crystal  symmetry  system  method  remark  N(E) within ~0.4 eV of E_F [states/eV per atom]
TiNbRu4Al2  R-3m  -  DFT-PBEsol  doubtful  0.457
Au4PbSiP4  Amm2  -  DFT (LDA)  -  0.297
PtSTe  P3m1  antimony replacing sulfur (SbS), 25% Sb-doped  PBE+D3(BJ)  -  0.298
NaCl-type LaSb  -  neutral antimony vacancy (VSb), periodic cell with 32 atoms  DFT-PBE  -  0.332